Calculated properties

Formula & Case & Method & Remark & Result \\
\hline
Zr at the bcc Mo Σ13 (431)[-111] symmetric tilt boundary & substituting on the most open Mo site, one solute atom per 1.01 nm² & r²SCAN & this method missed its lab check & energy change on moving the solute from a substitutional site in bulk Mo to the segregation site -0.92 eV \\
Ga at the coincidence interface of Mo(001) with TiN(001) & one solute atom per 0.79 nm², matched at 8:9 surface cells, rotated by 45°, TiN strained by -0.7% and -0.7% & RPBE & not checked against measurements; an idealized interface, with no sites tried inside the TiN & ΔE_seg for the most stable segregation site, bulk Mo substitutional reference (negative = attractive) -1.45 eV \\
S at the coincidence interface of Mo(110) with two sheets of graphene & one solute atom per 1.12 nm², matched at 16:22 surface cells, rotated by 6.2°, graphene strained by -0.1% and -2.6% & r2SCAN+rVV10 & not checked against measurements; an idealized interface, with no sites tried inside the graphene & ΔE_seg for the most stable segregation site, bulk Mo substitutional reference (negative = attractive) -2.74 eV \\